amorphous SiO2 with 1.4 free OH per nm², 1.45 nm² cell; HSE06-D3(BJ)//r2SCAN+rVV10 (remark: one patch of a glass that a learned potential made; the site is in a strained three-membered ring; the surface is metastable, as it has a lower form); highest occupied level of the slab (relative to vacuum) -8.77 eV; lowest unoccupied level of the slab (relative to vacuum) -1.89 eV
initially bare Si(100), with buckled dimers (p(2×2)), after adsorbing 3.4 Br per nm², 1.18 nm² cell; HSE06//r2SCAN+rVV10 (remark: r2SCAN+rVV10 missed its lab check on level shifts); highest occupied level of the slab (relative to vacuum) -5.86 eV; lowest unoccupied level of the slab (relative to vacuum) -4.79 eV
amorphous Si3N4 surface with 4.3 NH2 nm⁻² and 4.3 NH nm⁻², full inhibitor layer of acetic acid (bound by AcOH + NH2* → C2H3O2* + NH3), 1.16 nm² cell, 4.3 molecules per nm²; r2SCAN+rVV10 (remark: one patch of a glass that a learned potential made; the slab has a lower form); highest occupied level of the slab (relative to vacuum) -5.24 eV; lowest unoccupied level of the slab (relative to vacuum) -1.26 eV